DFT results

According to GGA-PBEsol, TiAl3-type VPd3 has a density of states within about 0.2 eV of the Fermi level of 0.834 states/eV per atom, a mean Fermi velocity of 2.910 10⁵ m/s, a spin polarisation near the Fermi level of 20.20 % and a largest spin moment on one atom of 0.337 μB.
At the HSE06 hybrid DFT level, an ultrathin sheet of Sn2SeTe (-1% biaxial strain in its plane) shows an ionization energy of 4.32 eV.
According to GFN1-xTB (tight binding), rhombohedral Pb4STe3 (R-3m, no. 166) (+1.5% biaxial strain in the (0001) plane) has an energy relative to the unstrained cell of 3.128 meV/atom and a mean in-plane stress, positive in tension of 1.185 GPa.
At the HSE06 hybrid DFT level, tetragonal MnFeNi4Ga2 (P4/mmm, no. 123) shows a density of states within about 0.2 eV of the Fermi level of 0.167 states/eV per atom, a spin polarisation near the Fermi level of 50.90 % and a largest spin moment on one atom of 3.905 μB.
According to r2SCAN meta-GGA, tetragonal YbScRh2Te2 (P-4m2, no. 115) (+1% biaxial strain in the (001) plane) has a mean in-plane stress, positive in tension of 1.790 GPa.
At the GW (G0W0 from LDA) level, hexagonal Ba2TlPCl2 (P-6m2, no. 187) (-2.25% uniaxial strain along [1-100], other dimensions held) shows a calculated band gap of 1.41 eV.
At the mBJ level, monoclinic Ga2AlAs3 (Cm, no. 8) shows an electron effective mass of 0.12 electron masses.
At the HSE06 hybrid DFT level, ScMo2B6 (P6/mmm) shows a calculated band gap of 0.00 eV.
According to GGA-PBEsol, orthorhombic PbO2 (lead(IV) oxide) (Pnma, no. 62) (+2% uniaxial strain along [010]) has an energy relative to the unstrained cell of 1.863 meV/atom and a uniaxial stress, positive in tension of 2.350 GPa.
According to HSE06 hybrid DFT, orthorhombic IrCo6Ni5 (Cmmm, no. 65) (+4.5% uniaxial strain along [001], other dimensions held) has a magnetic moment of 1.37 μB per atom.
According to GAM, cubic MgCl2 (magnesium dichloride) (Fm-3m, no. 225) (remark: doubtful: the cell is unstable against strain in DFT) has an elastic constant C11 of 132.4 GPa, an elastic constant C12 of 4.47 GPa and an elastic constant C44 of -19.06 GPa.
At the PET-OMAD-S (machine-learned potential) level, orthorhombic Nb4Au (Fmmm, no. 69) shows a formation energy of -0.06 eV per atom.
At the GGA-PBEsol level, monoclinic Na2BaSrB2O6 (Cm, no. 8) (-1% biaxial strain in the (100) plane) shows an electron effective mass of 0.52 electron masses.
According to PBE0+SOC, rhombohedral Li2SiTeO6 (R3, no. 146) (remark: without LO-TO splitting) has a highest zone-center phonon of 758 cm⁻¹.
According to HSE06 hybrid DFT, tetragonal AgAuCdSiS4 (I-4, no. 82) has an electron effective mass of 0.20 electron masses.
At the r2SCAN meta-GGA level, tetragonal MgIn2Se4 (magnesium indium selenide) (I-4, no. 82) shows a calculated band gap of 1.88 eV.